the reaction CHOH* → CH* + OH* on Si-terminated IrSi(011) (axes b < a < c) | harmonic transition-state theory on r2SCAN+rVV10//rev-vdW-DF2 (remark: the same calculation in rev-vdW-DF2 missed its lab check on barriers) | 200 °C forward rate constant, log10(k/s⁻¹) 12.1 | 300 °C forward rate constant, log10(k/s⁻¹) 12.2 | 400 °C forward rate constant, log10(k/s⁻¹) 12.2 | log10 kb (s⁻¹ per site, unit coverages) at 300 °C 3.3
a-Ga-Zn-O (cation ratio Ga:Zn = 1:2), Zn atom (neighbours O at 1.89, 1.92, 2.10, 2.23 and 2.31 Å; nearest metal Ga at 2.78 Å; 6.88 Å from the defect) at an O vacancy holding one H (charge 0; as H on metal; the missing O was bonded to 2 Ga and 1 Zn; nearest metals Zn at 1.6 Å, Ga at 1.8 Å, Zn at 3.0 Å, Ga at 3.0 Å and Zn at 3.4 Å) | LAK on r2SCAN geometries (remark: a learned potential made the glass; this form is never the stable one in HSE06) | s-orbital spin population in the atom's PAW sphere -0.002 electrons | atomic p spin population (PAW sphere) -0.001 electrons | d spin density integrated over the atom's PAW sphere 0.001 electrons
SiO2(101) (α-cristobalite) with a surface hydroxyl density of 4.9 nm⁻² in the form of single silanols, etch step (*NH)(*O)2SiF + HF(g) + HF(g) → (*O)2SiF2···*NH2 + HF(g) (HF adding across the Si-N back bond, with a second HF as the proton's relay; NH in place of one of the site's O neighbours), surface unit cell of 1.63 nm² | ωB97M-V//r2SCAN+rVV10 with a CCSD(T) cluster correction (remark: r2SCAN+rVV10 missed its lab check on barriers; a better way to the gas may need less) | overall barrier including desorption (largest rise from any state to a later one) 0.67 eV
cubic ReO3 | RPBE + Boltzmann transport with electron-phonon scattering (remark: the same calculation in r2SCAN missed its lab check on Hall coefficients for a constant mean free path) | initial slope dρ_H/dB of the ordinary Hall resistivity at 295 K (negative if electron-like) -2.81 ×10⁻¹⁰ m³/C | phonon-limited μH(295 K) 46 cm² V⁻¹ s⁻¹
hexagonal Ru (No. 194), (40-43) surface plane, vicinal surface without reconstruction, (10-11) terraces ending in two closely spaced planes, edge termination most favoured by PBEsol, whose most undercoordinated atom is 8-coordinate Ru | r2SCAN+rVV10 on rescaled PBEsol geometries (remark: not checked against measurements) | γ_surf 3.59 J m-2
hydrogen-terminated silicon (100)-(2×1) with one hydrogen atom at each end of every dimer, band of the rock of CH3 bonded to C (mixed with the C-C stretch of CH3 bonded to C; the higher in wavenumber of 2 such; one mode per cell) at the reacting site after the step Si-H* + Hf(NEtMe)4 → Si-NEtMe* + HfH(NEtMe)3, 1.2 nm² supercell | DFT-PBEsol (remark: not checked against measurements; the product may have lower forms) | integrated IR absorption intensity per cell, polarised along the surface normal 0.0 km/mol
pristine Cu(111), reaction Ru(tmm)(CO)3 → Ru(tmm)(CO)2* + CO* (Ru(tmm)(CO)3 = tricarbonyl(trimethylenemethane)ruthenium) at a full inhibitor layer of 1-octanethiol (bound by OctSH → C8H17S* + ½ H2; 6.1 per nm²), 10 Pa gas pressure, 1.48 nm² cell | transition-state theory on optB88-vdW//r2SCAN+rVV10 (remark: not checked against measurements; a surface atom is drawn up, over an unknown barrier; an inhibitor lifts off the surface, over an unknown barrier; from a constrained structure, not a true saddle; includes a rearrangement of the surface; the inhibitors move aside, over an unknown barrier; with estimated vibrations) | Ea(from adsorbed state, 250 °C) in the Arrhenius rate law 4.85 eV | log10 k_fwd (k_fwd in s⁻¹, adsorbed reactant) at 250 °C -33.7 | log10 of the fraction of impinging molecules that react at 250 °C -48.0
gaseous SiH2(SMe2) | PBE0-D3(BJ) | dipole moment 4.70 D | ε_HOMO -5.59 eV | calculated HOMO-LUMO energy gap 5.12 eV | zero-point vibrational energy (ZPVE) 242.6 kJ mol⁻¹ | standard molar entropy S°_m(298 K) 349 J/(mol K) | harmonic wavenumber of the strongest infrared band 1988 1/cm
zinc-blende AlAs (F-43m), Sn on Al's site, charge +1 | HSE06 (partly with r2SCAN force constants) + T-matrix (remark: not checked against measurements; the defect's scattering is probably a little low; a weak resonance can come from the cell's size) | phonon frequency at the scattering resonance 2.1 THz
an isolated pair of neutral Ru and Cs atoms, lowest electronic state found, relative to the separate atoms | scalar-relativistic ωB97M-V (remark: not checked against measurements) | potential energy of interaction with the atoms 1.4 Å apart 46.62 eV | potential energy of interaction with the atoms 1.5 Å apart 29.53 eV | potential energy of interaction with the atoms 1.6 Å apart 18.19 eV | potential energy of interaction with the atoms 1.8 Å apart 5.991 eV | potential energy of interaction with the atoms 2 Å apart 1.089 eV | potential energy of interaction with the atoms 2.2 Å apart -0.533 eV
Si–H bond-breaking reaction of SiGeSn with HF in aqueous media (cluster model: Si(SiH3)(SnH3)(OH)–H), 1 M etchant, 3 more waters treated explicitly, associative channel | LC-ωPBE-D3(BJ)/SMD//B3LYP-D4 (remark: this method missed its lab check; the change with temperature is unreliable) | per-bond log10 TST rate (rate in s⁻¹) for 1 M etchant at T = 80 °C 1.1
GaN(0001), with three F for every four top Ga atoms, reaction Ga* + F* + CH4(g) → Ga(CH3)* + HF(g) at a top Ga atom (originally bonded to 3 N and 3 F), 1.40 nm² cell | RPBE//r2SCAN+rVV10 (remark: not checked against measurements; the polar slab has an unscreened field) | reaction energy of the ligand's uptake 0.86 eV
dicobalt hexacarbonyl tert-butylacetylene adsorbed on chlorinated monoclinic HfO2(-111), with 2.3 terminal Cl and 6.9 bridging Cl per nm², molecularly adsorbed at 0.76 per nm² | HSE06-D3//r2SCAN+rVV10 (remark: not checked against measurements) | ΔE_ads (negative means binding) -0.97 eV
Nb on W's site in free-standing monolayer WSSe (Janus 2H) | rev-vdW-DF2 (remark: such values missed their lab check) | (0/−1) charge transition level above the VBM 0.46 eV | (0/−1) charge transition level below the CBM 1.29 eV | absolute (0/-1) transition level (vacuum level = 0) -5.18 eV
gaseous Si(O)H2, name: dihydridooxosilicon | ωB97M-V//ωB97X-D3(BJ) (remark: not checked against measurements) | electron affinity at the fixed neutral geometry 0.26 eV | EA_ad 0.73 eV | E(neutral) − E(anion) at the anion's equilibrium geometry 1.51 eV
elementary step SiHI2* → SiHI* + I* at the Co/Si-terminated (100) surface of CoSi | harmonic transition-state theory on r2SCAN+rVV10//rev-vdW-DF2 (remark: the same calculation in rev-vdW-DF2 missed its lab check on barriers; a bond is so stretched that an adsorbate may be little more than its pieces; the slab's lower magnetic state isn't used) | log10 kb (s⁻¹ per site, unit coverages) at 300 °C 10.5
F adsorbed on W(110), F areal density 1.8 nm⁻², minimum-energy site | rev-vdW-DF2 | height of F relative to the top atomic plane of the clean surface 1.70 angstrom | shortest F–W distance 2.16 angstrom | Bader charge of the fluorine atom -0.71 e
bare TiN(100) versus amorphous SiO2 with 4.1 OH per nm², initial uptake of bis(cyclopentadienyl)dihydridomolybdenum with no inhibitor, precursor at 10 Pa | transition-state theory on optB88-vdW//r2SCAN+rVV10 (no better than guessing on published processes) (remark: r2SCAN+rVV10 missed its lab check on sticking probabilities; first steps on ideal surfaces, not a film's selectivity; one patch of a glass that a learned potential made; the limits are for a further step that takes 1 s or no time; the slab has a lower form; this approach missed its lab check on selectivity; uptake on SiO2 may be too high; uptake on TiN(100) may be too high) | lower limit of log10 of the uptake rate on TiN(100) over that on SiO2 at 150 °C 0.0 | lower limit of log10 of the uptake rate on TiN(100) over that on SiO2 at 250 °C 1.1 | upper bound of the log10 uptake-rate ratio of TiN(100) to SiO2 at 150 °C 2.9 | upper bound of the log10 uptake-rate ratio of TiN(100) to SiO2 at 250 °C 3.2
decomposition of surface-bound CH2CHOH to surface-bound CH2COH and hydrogen adatom on Rh(111) | harmonic transition-state theory on rev-vdW-DF2 (remark: this method missed its lab check on barriers) | 200 °C forward rate constant, log10(k/s⁻¹) 10.3 | 300 °C forward rate constant, log10(k/s⁻¹) 10.9 | 400 °C forward rate constant, log10(k/s⁻¹) 11.3 | log10 kb (s⁻¹ per site, unit coverages) at 300 °C 7.1 | log10 of the reactive sticking probability at 300 °C 0.0
electron-attachment-induced cleavage of vapor-phase SbF3 into neutral SbF2 and the atomic fluorine anion | PBE0-D3(BJ)//ωB97X-D3(BJ) (remark: not checked against measurements) | reaction threshold energy from thermochemistry at 0 K 1.60 eV
amorphous Al2O3 film surface with an areal OH density of 7.2/nm², reaction O-H* + MoCl5 → O-MoCl4* + HCl at a full inhibitor layer of butyl(dimethylamino)dimethylsilane (bound by SiMe2(nBu)(NMe2) + H* → SiC6H15* + C2H7N; 2.7 per nm²), less one molecule per cell,, 10 Pa gas pressure, 1.11 nm² cell | transition-state theory on HSE06-D3(BJ)//r2SCAN+rVV10 (remark: not checked against measurements; an unconfirmed saddle; one patch of a glass that a learned potential made; the reference layer relaxed to a lower form; the slab has a lower form; with estimated vibrations) | Ea(from adsorbed state, 400 °C) in the Arrhenius rate law 1.11 eV | log10 k_fwd (k_fwd in s⁻¹, adsorbed reactant) at 400 °C 4.9 | log10 of the fraction of impinging molecules that react at 400 °C -3.8
Σ33 (714)[11-2] symmetric tilt grain boundary in fcc Ir | LAK + Landauer transport (remark: the same calculation in r2SCAN missed its lab check) | specific resistance 0.568 fΩ m² | mean electron reflection probability 53.3 % | areal Landauer conductance 0.9390 ×10¹⁵ S/m²
monoclinic HfO2(001) on amorphous SiO2, Hf atom (bonded to 6 O at 1.95 to 2.27 Å; 2.3 Å from the defect's centre; 1.4 Å into the monoclinic HfO2 from the interface) at an O vacancy (charge +2; 1.5 Å into the monoclinic HfO2 from the interface) in a stack | DFT-HSE06 (remark: one small model of the interface) | ground-state IAO charge of Hf 1.62 e
orthorhombic NiAs2 (No. 61), r²SCAN geometry, a < b < c setting | LAK + Boltzmann transport with a constant mean free path (remark: the same calculation in r2SCAN missed its lab check) | single-band carrier concentration at 295 K from the absolute value of the mean RH 4.05 ×10²² cm⁻³ | Hall mobility per nm of mean free path at 295 K 0.220 cm² V⁻¹ s⁻¹
an isolated pair of neutral Cu and Nb atoms, lowest electronic state found, spin-unrestricted | scalar-relativistic r2SCAN | S² expectation value at an internuclear distance of 2.2 Å 6.04
a-In-Ga-O (cation ratio In:Ga = 1:2), O atom (bonded to 1 In and 2 Ga at 1.85 to 2.23 Å), sample 1, generated by quenching, no defect introduced | HSE06 on r2SCAN geometries (remark: such values missed their lab check; a learned potential made the glass) | ¹⁷O C_Q -4.02 MHz
AlN(0001) with a 3:4 ratio of adsorbed F to top-layer Al, Cl atom (bonded to Al of the surface) of reacted AlMe2Cl (split into C2H6Al (on Al and F) and Cl (on Al)), surface coverage 1.00 nm⁻² | r2SCAN+rVV10 (remark: the slab has an unscreened polarization field; other products may be lower) | length of the Cl-Al bond to the substrate 2.14 angstrom | z coordinate relative to the highest non-hydrogen atom of the slab without adsorbate 0.4 angstrom
TiN(001)/amorphous Al2O3/TiN(001) with an excess of 5.2 O atoms nm⁻², Al atom (bonded to 4 O at 1.78 to 1.80 Å; 3.2 Å into the amorphous Al2O3 from the electrode's outer plane) in a stack | r2SCAN ΔSCF (remark: atoms' shifts narrowly missed their lab check; one small model of the interface; the stack has a lower, rebuilt form; the oxide's binding energies are probably too high) | XPS binding energy of Al 2p with respect to the Fermi level, calibrated to a single experimental line 74.13 eV
orthorhombic ordered Hf0.5Zr0.5O2 (No. 65), Br substituting for O, occupying the 4g lattice site, which has 1 hafnium and 2 zirconium nearest neighbours at 2.10 Å on average | DFT-HSE06 (remark: a lower state may be missing; a further charge may be stable; this method missed its lab check) | maximum stable charge state 1 e | lowest stable defect charge state -1 e
otherwise hydrogen-covered silicon (001)-(2×1) surface, reaction GeH4(g) → GeH3* + H* (dissociative adsorption) at the two atoms of one dimer (bare Ge and bare Ge), surface cell area 2.36 nm² | transition-state theory on r2SCAN+rVV10 (remark: this method missed its lab check on barriers) | lg(k/s⁻¹), adsorbed state → TS, at 800 °C 9.7
P21/c monoclinic phase of Hf0.5Zr0.5O2 with Ti dopants occupying 3.12% of cation sites, fully relaxed, single Zr16Hf15TiO64 SQS | r2SCAN+rVV10 | average clamped static dielectric constant 19.2 | lowest principal low-frequency permittivity at constant strain, electronic plus ionic 15.5 | intermediate principal static dielectric constant (strain-clamped) 20.1 | maximum principal static dielectric constant, strain-clamped 21.9
vapor-phase InCl3(CO) splitting into neutral InCl3 and CO fragments | B2GP-PLYP-D3(BJ)//ωB97X-D3(BJ) (remark: not checked against measurements) | D_0 0.38 eV